Calculated properties

[r2SCAN+rVV10 shifted to the HSE06 gap] KRbTe2 (P-62m, no. 189): refractive index at long wavelengths = 2.09, electronic permittivity = 4.36, refractive index at 589 nm = 2.27, birefringence at long wavelengths = 0.637, birefringence at 589 nm = 0.936, onset of direct absorption at 1 per μm = 3.22 eV
[r2SCAN+rVV10 shifted to the HSE06 gap] Cs2S2Se (Cmc21, no. 36): refractive index at long wavelengths = 2.07, electronic permittivity = 4.29, refractive index at 589 nm = 2.24, birefringence at long wavelengths = 0.339, birefringence at 589 nm = 0.453, onset of direct absorption at 1 per μm = 2.23 eV